[DFT (r2SCAN)] interstitial F in a stack of monoclinic HfO2(001) sandwiched between Ti3AlC(001) electrodes, 4.1 Å inside the electrode from interface 1, 7.5×10¹³ per cm² (remark: one site in one model): nearest-neighbor distance of the F atom, to Al = 1.9 angstrom, Bader effective charge of the F atom (negative = electrons gained) = -0.99 e